r²SCAN+D3(BJ) run on Zr4GeC2As(11-20) (P-6m2, No. 187), 8.4 Å film finished: work function φ = 3.47 eV
v2-sregTM run on Hf2NbTe6, neutral Te-site vacancy (V_Te) (next to 3 Hf) in a sheet, 27-atom cell finished: work function φ = 4.86 eV